| compound | case | functional | isotropic ¹⁴N hyperfine coupling a [MHz] | axial ¹⁴N hyperfine coupling b (A∥ = a + 2b) [MHz] | quadrupole coupling eQVzz/h of ¹⁴N [MHz] | net spin on the atom (in its Voronoi cell) [electrons] |
|---|---|---|---|---|---|---|
| beta-trisilicon tetranitride | Mg$_{Si}$, charge 0, spin 1, about Cs symmetry, nucleus: N with 3 Si at 1.72 to 1.74 Å, 5.58 Å from the atom with the most spin, mean of 2 alike | PBEsol on HSE06 geometries | 0.70 | 0.80 | -1.96 | 0.029 |